Computed values

| compound | space group | system | observed | functional | remark | result |
|---|---|---|---|---|---|---|
| Al2In2AsSb3 | C2 | - | - | DFT-LDA | - | average volume per atom 29 Å³/atom |
| NiAu2CuSn2 | Immm | at 4 GPa | - | r2SCAN meta-GGA | - | DOS within ~0.2 eV of EF 0.391 states/eV per atom |
| SbSeBr | P3m1 | - | SbSeBr (SbSI type, Pnma): band gap = 1.84 eV | PBE0 | - | calculated band-gap energy 1.8 eV |
| RaTe3 | P-42_1m | - | - | DFT (PBEsol) | - | elastic constant C44 30.54 GPa; Poisson's ratio (Hill) 0.234; polycrystalline P-wave velocity 2.861 km s⁻¹; polycrystalline shear wave velocity 1.685 km s⁻¹; Debye temperature from elastic constants 170.7 K |
| Ta3Nb2CN4 | P3m1 | - | - | PBEsol+DMFT | - | largest long-lived d-shell local moment in the paramagnetic state 0.106 Bohr magnetons; maximum equal-time d-shell moment 1.623 Bohr magnetons; quasiparticle mass enhancement 1.035 |
| TiMoVCrC2 | P4mm | - | - | HSEsol | - | average volume per atom 11 Å³/atom |
| Te4Sb3AsI4 | Cm | - | - | PET-MAD-S 1.6+D3(BJ) (machine-learned potential) | - | lowest zone-center optical phonon frequency (negative if imaginary) 38.35 cm⁻¹ |
| BeHgZn2Te4 | I-4 | - | - | r2SCAN meta-GGA | without LO-TO splitting | highest phonon wavenumber at q = 0 (without LO–TO splitting) 408 cm⁻¹ |